DFT results

an O vacancy with added 2 H near the interface of amorphous HfO2 on amorphous InGaZnO4, 6.3 Å into the amorphous InGaZnO4 from interface 1 by HSE (remark: one site in one model; a nearby site is lower; a lower state of another sort isn't counted; a lower structure may be missing; the passivant doesn't stay bonded at the defect; includes a wider rearrangement of the stack; not checked against measurements) -> Eb (positive = bound) vs. 2 isolated interstitial H atoms 5.8 Å into a-InGaZnO₄, EF at the VBM of a-InGaZnO₄ -0.75 eV, binding energy, positive = bound, referenced to 2 separate H interstitial atoms 5.8 Å into the amorphous InGaZnO₄, at EF = E_mid(a-InGaZnO₄) -0.75 eV